{"formula": "non-crystalline SiO₂ with 4.1 surface OH groups per square nanometer", "case": "isopropoxodimethylaluminium adsorbed, A = 1.45 nm² per cell", "xc": "r2SCAN+rVV10", "remark": "one patch of a glass that a learned potential made; the reference surface relaxed to a lower form; the slab has a lower form", "d_min(Al_molecule–O_surface) [Å]": 1.99, "d_min(O_molecule–H_surface) [Å]": 1.37, "maximum relative elongation of the molecule's Al–O bonds on adsorption [%]": 5, "q_Bader of the adsorbed molecule [e]": 0.12}